First-principles data

Task: estimate the SG4 result for a neutral Y vacancy (V_Y) (next to 3 Ga, 12 Ni and 1 Y) in Y₃Ni₈Ga (Cm, No. 8) (36 atoms per supercell).
Answer: D(E) averaged from about 0.4 eV below to about 0.4 eV above EF 0.837 states/eV per atom

Task: estimate the r2SCAN+rVV10 result for CoAuSn₂ (P3̄m1, No. 164).
Answer: D(E) averaged from about 0.4 eV below to about 0.4 eV above EF 0.554 states/eV per atom

Q: What does OFR2 give for niobium(IV) selenide (P6₃/mmc, No. 194)?
A: The D(E) averaged from about 0.4 eV below to about 0.4 eV above EF is 0.633 states/eV per atom.

Task: estimate the vdW-DF2 result for an atomically thin sheet of AsSe₂ (C2/m, No. 12) (1 layer thick).
Answer: conduction band minimum below the vacuum level 4.42 eV

Task: estimate the DFT-r2SCAN result for Ba₂PdCuAl₆ (R3̄m, No. 166).
Answer: D(E) averaged from about 0.4 eV below to about 0.4 eV above EF 0.273 states/eV per atom

Task: estimate the revTPSS result for a neutral Al vacancy (V_Al) (site 3 of 3) in InAl₅P₆ (C222, No. 21) (pure-element reservoirs, 24-atom supercell) (remark: doubtful: it includes the strain energy of another functional's geometry).
Answer: energy of formation 4.85 eV

Task: estimate the DFT-HSE06 result for the (100) surface of SrCu₂AsSb (P4/nmm, No. 129) (t_film = 8.8 Å).
Answer: WF 4.24 eV

Q: What does PET-MAD-S 1.6 (machine-learned potential) give for a neutral Sn vacancy (V_Sn) in LaSnSe (I4/mmm, No. 139) (pure-element reservoirs, 30-atom supercell)?
A: The energy of formation is 1.21 eV.

Task: estimate the PBEsol+SOC result for PrAsO4 (I41/a).
Answer: largest atomic spin magnetic moment 1.834 Bohr magnetons and largest magnitude of the atomic orbital moment μL 1.378 Bohr magnetons

Task: estimate the r2SCAN+SOC result for Pt₃Ag₂ (P3̄m1, No. 164) (remark: doubtful: it includes the strain energy of another functional's geometry).
Answer: ΔHf -0.03 eV/atom

Task: estimate the BEEF-vdW result for a neutral Ta vacancy (V_Ta) (site 1 of 3) in HfTa₅C₅ (C2/m, No. 12) (pure-element reservoirs, 33-atom supercell) (remark: doubtful: it includes the strain energy of another functional's geometry).
Answer: energy of formation 3.64 eV

Q: What does PET-MAD-S 1.6 (machine-learned potential) give for CaY₂Au₂ZnIn₃ (Imm2, No. 44)?
A: The volume per atom is 22.8 Å³/atom.

Task: estimate the MN15-L result for a neutral Hf vacancy (V_Hf) in Sc₂HfN₃ (P3̄m1, No. 164) (24 atoms per supercell) (remark: doubtful: the average over energy may be far from the value at the Fermi level itself, and can even change the other way).
Answer: D(E) averaged from about 0.4 eV below to about 0.4 eV above EF 0.048 states/eV per atom

Task: estimate the revTPSS result for the (110) surface of RbK₂H₂F (I4/mmm, No. 139) (t_film = 11.2 Å).
Answer: calculated energy gap 3.30 eV

Q: What does DFT-HSE06 give for the (110) surface of Mg₂Cr₂O₇ (C2/m, No. 12) (t_film = 14.8 Å) (remark: doubtful: it includes the strain energy of another functional's geometry)?
A: The surface energy γ is 0.20 J/m^2.

Q: What does DFT-r2SCAN give for the (110) surface of LiBa₂RuO₆ (Fm3̄m, No. 225) (t_film = 5.6 Å)?
A: The conduction band minimum below the vacuum level is 4.75 eV.